We ran r2SCAN ΔSCF on r2SCAN+rVV10 geometries on a C atom (in C6H18AlN3; bonded to 3 H and N; C-N 1.49 Å; one of 2 alike) of reacted Al(NMe2)3 (turned into C6H18AlClN3 (with Cl from the slab, on Si)) on 2×1-reconstructed Si(100) slab with both atoms of every dimer singly Cl-terminated (surface concentration Γ = 0.85 nm⁻²) (remark: its lab check passed, but had no case like this; other products may be lower) and found that its C 1s BE (vs. E_vac of the adsorbate-free surface, one-point calibration to experiment) is 290.51 eV. We ran r2SCAN ΔSCF on r2SCAN+rVV10 geometries on a C atom (in CH2; bonded to 2 H, and to 2 Al of the surface) of the adsorbed product of the step Me* → CH2* + H* (earlier: Me is adsorbed alone) on clean Al(111) (surface concentration Γ = 0.91 nm⁻²) (remark: its lab check passed, but had no case like this; the product may have lower forms) and found that its C 1s core-level binding energy (CLBE, Fermi-level reference, aligned to one measured peak) is 282.46 eV. When a surface C atom (bonded to 3 H, and to C of the adsorbate; 1.0 Å above the adsorbate-free surface's top heavy atom) beside reacted EtCOOH (turned into C4H9O2 (with CH3 from the slab, on Si)) on a-SiO2 capped with 2.1 trimethylsiloxy and 2.1 OH groups per nm² (surface concentration Γ = 0.69 nm⁻²) is calculated with PBEsol ΔSCF on r2SCAN+rVV10 geometries (remark: its lab check passed, but had no case like this; one small patch, and a learned potential made the glass; the surface is metastable, as it has a lower form; other products may be lower), the C 1s BE (vs. E_vac of the adsorbate-free surface, one-point calibration to experiment) is 289.65 eV. We ran PBEsol ΔSCF on r2SCAN+rVV10 geometries on a C atom (bonded to 3 H and Si; one of 3 alike) of intact adsorbed SiMe3(NMe2) on clean Cu(100) (surface concentration Γ = 0.99 nm⁻²) (remark: its lab check passed, but had no case like this; the hole is probably overscreened in this small cell) and found that its C 1s core-level binding energy (CLBE, Fermi-level reference, aligned to one measured peak) is 284.36 eV. When a C atom (bonded to O and 2 C, and to O of the surface) of intact adsorbed hexafluoroacetylacetone (enol) on bare bixbyite In2O3(111) (coverage 0.56 per nm²) is calculated with HSE06 ΔSCF on r2SCAN+rVV10 geometries (remark: its lab check passed, but had no case like this), the C 1s BE (vs. E_vac of the adsorbate-free surface, one-point calibration to experiment) is 293.74 eV. When a C atom (bonded to H, 2 C and Mo; C-C 1.47 to 1.48 Å, C-Mo 2.23 Å) of intact adsorbed Mo(C6H6)2 on clean Ru(0001) (surface concentration Γ = 0.99 nm⁻²) is calculated with r2SCAN ΔSCF on r2SCAN+rVV10 geometries (remark: its lab check passed, but had no case like this; partly dissociated, with a bond stretched by over 18%; at best metastable, as a reacted form is lower), the C 1s core-level binding energy (CLBE, Fermi-level reference, aligned to one measured peak) is 283.67 eV. When a C atom (bonded to 3 H and N; one of 8 alike) of intact adsorbed Zr(NMe2)4 on clean W(110) (surface concentration Γ = 0.88 nm⁻²) is calculated with r2SCAN ΔSCF on r2SCAN+rVV10 geometries (remark: its lab check passed, but had no case like this; at best metastable, as a reacted form is lower), the C 1s core-level binding energy (CLBE, Fermi-level reference, aligned to one measured peak) is 285.55 eV. We ran PBEsol ΔSCF on r2SCAN+rVV10 geometries on a C atom (in C4H10O2Si; bonded to 2 H, O and C; one of 2 alike) of the adsorbed product of the step O-H* + O-Si(OEt)3* → (O)2Si(OEt)2* + EtOH (earlier: Si(OEt)4 binds at O-H and loses OEt as EtOH) on hydroxyl-terminated α-Al2O3(0001) at a bridging OH coverage of 15.3 nm⁻² (surface concentration Γ = 0.73 nm⁻²) (remark: its lab check passed, but had no case like this; the product may have lower forms) and found that its C 1s BE (vs. E_vac of the adsorbate-free surface, one-point calibration to experiment) is 291.09 eV. When a C atom (in C5H7O2; bonded to H and 2 C) of reacted acetylacetone (enol) (split into C5H7O2 (on Y) and H (on O)) on fluorinated bixbyite Y2O3(111) slab with 3.1 bridge-site F atoms per nm² of surface (surface concentration Γ = 0.52 nm⁻²) is calculated with r2SCAN ΔSCF on r2SCAN+rVV10 geometries (remark: its lab check passed, but had no case like this; other products may be lower), the C 1s BE (vs. E_vac of the adsorbate-free surface, one-point calibration to experiment) is 289.11 eV. We ran r2SCAN ΔSCF on r2SCAN+rVV10 geometries on a C atom (bonded to N and 2 C; C-N 1.37 Å, C-C 1.40 to 1.41 Å) of intact adsorbed benzotriazole on hydroxylated monoclinic ZrO2(-111) surface (4.5 bridging OH/nm²) (surface concentration Γ = 0.75 nm⁻²) (remark: its lab check passed, but had no case like this; at best metastable, as a reacted form is lower; a bond of the surface opens) and found that its C 1s BE (vs. E_vac of the adsorbate-free surface, one-point calibration to experiment) is 290.55 eV. We ran r2SCAN ΔSCF on r2SCAN+rVV10 geometries on a C atom (in C2H5Al; bonded to 3 H and C) of reacted AlEt3 (split into C2H5Al (on Pd) and 2 × C2H5 (on Pd)) on clean Pd(111) (surface concentration Γ = 0.95 nm⁻²) (remark: its lab check passed, but had no case like this; other products may be lower; a charge-transfer final state, so the main line may lie higher) and found that its C 1s core-level binding energy (CLBE, Fermi-level reference, aligned to one measured peak) is 284.53 eV. When a C atom (in C7H12HfNO; bonded to H, 2 C and Hf; one of 5 alike) of the adsorbed product of the step O-Hf(C5H5)(NMe2)2* + H2O → O-Hf(C5H5)(NMe2)(OH)* + HNMe2 (earlier: HfCp(NMe2)3 binds at O-H and loses NMe2 as HNMe2) on hydroxylated monoclinic HfO2(001), with 7.6 bridging OH per nm² (coverage 0.95 per nm²) is calculated with PBEsol ΔSCF on r2SCAN+rVV10 geometries (remark: its lab check passed, but had no case like this; the product may have lower forms), the C 1s BE (vs. E_vac of the adsorbate-free surface, one-point calibration to experiment) is 289.95 eV.